Calculated properties

[HSE06 on r²SCAN+rVV10 geometries] polar orthorhombic Hf0.25Zr0.75O2 (S.G. 29, Pca21), 1.56% O site vacancies, uncompensated, zero stress, one Zr24Hf8O63 special quasirandom structure (SQS) (remark: not checked against measurements): calculated band gap (counting any defect levels) = 2.36 eV
[r²SCAN+rVV10] otherwise hydrogen-covered (0001) face of 4H-SiC with bilayer steps, reaction SiH3* + H* → SiH2* + H2(g) (elimination from an adsorbed fragment; the group's H leaves with the other site's H, and its Si atom bonds to that site) at two neighbouring atoms of a step's edge (C-SiH3 and C-H), slab model with a 2.62 nm² lateral cell (remark: not checked against measurements): reaction energy (to the separated products) = 2.44 eV, reaction energy (to the adsorbed products, before desorption) = 2.39 eV, desorption energy of the gaseous product = 0.05 eV
[r²SCAN] bixbyite indium oxide (space group Ia-3, no. 206), Ru at an interstitial site (Ru_i) (remark: the spin is unsure; a lower state may be missing): local moment on the Ru atom (charge +3, in its PAW sphere) = 0.81 μB
[HSE] cubic scandium oxide, substitutional Zr impurity at the Sc site (Zr_Sc), lowest formation energy configuration for each q (remark: not checked against measurements): transition level above the valence band top at a hydrostatic volume change of -1.5% (+1/-1) = 5.262 eV, transition level above the valence band top at a hydrostatic volume change of +1.5% (+1/-1) = 5.183 eV, transition level above the valence band top at -2% biaxial strain in the (001) plane in the most favourable orientation (+1/-1) = 5.213 eV, transition level above the valence band top at +2% biaxial strain in the (001) plane in the most favourable orientation (+1/-1) = 5.075 eV, transition level above the valence band top at -1% strain under uniaxial stress along [110] in the most favourable orientation (+1/-1) = 5.208 eV, transition level above the valence band top at +1% strain under uniaxial stress along [110] in the most favourable orientation (+1/-1) = 5.182 eV
[r²SCAN-D4//ωB97X-D3(BJ)] gaseous AlHCl2, name: dichlorohydridoaluminium (remark: this method's mean absolute error is over its lab check's limit): vertical ionization energy = 11.26 eV
[r²SCAN on r²SCAN+rVV10 geometries] non-crystalline SiOCN with 11 atom % H (represented by Si40O40N18C10H14), reaction Si-C + HF → Si-F + H-C of one molecule with one Si-C bond, at one 1.98 Å bond picked for a low transition state, with the attacked Si bonded to 2 O, 1 N and 1 C, and the leaving C to 2 H and 2 Si at angles of 97°, 109° and 140° to the bond (remark: the same calculation in r2SCAN+rVV10 missed its lab check on reaction energies; the glass is a bond-switching model): reaction energy (from the free gas and the empty glass, negative if favourable) = -3.35 eV
[RPBE//rev-vdW-DF2] Ta(HN(CH3)2)(N(CH3)2)2(NH) adsorbed on N-terminated ε-TaN(10-11) (remark: the same calculation in rev-vdW-DF2 missed its lab check): formation energy (against Ta(s), CH4(g), NH3(g) and H2(g)) = 4.06 eV
[BEEF-vdW on rescaled rev-vdW-DF2 geometries] Zn-substituted θ-CuAl2(001) (Al-terminated, one Al → Zn, site depth 2.3 Å) (remark: the same calculation in rev-vdW-DF2 missed its lab check on pure metals; run without spin, though it may be magnetic): substitution energy (Zn taken from solid Zn, Al returned to solid Al) = 0.24 eV, segregation energy (from the like site 4.7 Å deep, negative if this site is favored) = 0.00 eV
[r²SCAN+rVV10] O3 on Ir(111) precovered with 0.25 ML O in fcc sites, (2×2) cell, molecular adsorption, coverage 0.98 nm⁻² (remark: at best metastable, as a reacted form is lower in r2SCAN+rVV10): net Bader charge on the adsorbate = -0.78 e, work function change on adsorption = 0.17 eV
[PBEsol on HSE06 geometries] α-quartz germanium dioxide, substitutional N impurity at the O site (N_O), charge 0, spin 1/2, about C1 symmetry, nucleus: O with 2 Ge at 1.74 to 1.75 Å, 2.98 Å from the atom with the most spin: isotropic ¹⁷O hyperfine coupling a = 0.90 MHz, axial ¹⁷O hyperfine coupling b (A∥ = a + 2b) = -4.36 MHz, quadrupole coupling eQVzz/h of ¹⁷O = -7.30 MHz, net spin on the atom (in its Voronoi cell) = 0.024 electrons
[HSE] diamond cubic silicon (space group Fd-3m, no. 227), C-Ga pair (C_i–Ga_Si), charge 0, spin 1/2, about C2v symmetry, nucleus: Si with 1 Ga at 2.32 Å and 3 Si at 2.33 to 2.34 Å, 3.51 Å from the atom with the most spin, mean of 2 alike: net spin on the atom (in its Voronoi cell) = 0.035 electrons, net s spin on the atom (in its PAW sphere) = 0.005 electrons, net p spin on the atom (in its PAW sphere) = 0.014 electrons
[transition-state theory on optB88-vdW//r²SCAN+rVV10] clean W(110) surface, reaction Mo(MeCp)(CO)2(NO) → Mo(MeCp)(CO)(NO)* + CO* (Mo(MeCp)(CO)2(NO) = dicarbonyl(methylcyclopentadienyl)(nitrosyl)molybdenum), 1.13 nm² supercell, gas pressure 10 Pa (remark: r2SCAN+rVV10 missed its lab check on sticking probabilities; the adsorbed molecule has a nearly broken bond; with estimated vibrations): log10 of the rate constant of the reaction from the adsorbed state in s⁻¹ (250 °C) = 8.1
[LDA on r²SCAN+rVV10 geometries] short-circuited Mo(110)/Pca2_1-Hf0.5Zr0.5O2(001)/Mo(110) heterostructure, 8 cation planes thick, ordered alloy, bcc Mo strained to fit the film, abrupt single-domain model, polarization counted from cubic fluorite, with 1/2 O removed for each outermost cation at its top interface, polarized toward the top interface (remark: not checked against measurements; includes any change in the interface's reconstruction): energy change from the stoichiometric interface (relative to O2 at 0 K, uncorrected) = 4.92 eV per O removed
[harmonic transition-state theory on rev-vdW-DF2] the reaction Zn(Me-amd)(C2H5)* → Zn(Me-amd)* + C2H5* on Ru(0001), Me-amd: N,N'-dimethylacetamidinate (remark: this method missed its lab check on barriers; no saddle, as the path falls straight to the products; a reactant or product has no intact minimum): log10 of the backward rate constant in s⁻¹ (300 °C, per site at unit coverages) = 7.0
[r²SCAN+rVV10] vacuum-separated ZrO2 (001) slab containing 6 cation planes and constructed from the non-centrosymmetric orthorhombic structure (space group Pca2_1), polar c axis, +1.5% in-plane biaxial strain, unpassivated, face labels refer to the polarization before relaxation (remark: not checked against measurements): in-plane stress along the cell's 5.14 Å edge (of the equally strained bulk crystal, positive if tensile) = 6.47 GPa, in-plane stress perpendicular to the cell's 5.14 Å edge (of the equally strained bulk crystal, positive if tensile) = 6.05 GPa, in-plane shear stress magnitude along the cell's 5.14 Å edge (of the equally strained bulk crystal) = 0.02 GPa
[RPBE on rescaled r²SCAN geometries] molybdenum (Mo) (space group Im-3m, no. 229), free-standing (110) nanofilm (thickness 2.23 nm), 10-layer slab (remark: this method missed its lab check on elements' work functions): work function = 4.39 eV